DFT results

MnSe (space group Fm-3m, cubic) / HSE06 hybrid DFT / total magnetic moment per atom 2.5 μB/atom
MoGeO<sub>4</sub> (space group Cmmm, orthorhombic), (010) slab, 6.7 Å film / r2SCAN meta-GGA (remark: not the ground state) / total magnetic moment per atom 0.3 μB/atom